We ran DFT-r2SCAN on 1T-LiTiS2 (space group P-3m1) and found that its nearest-neighbour Ti–S distance is 2.48 Å and its nearest-neighbour Li–S distance is 2.59 Å.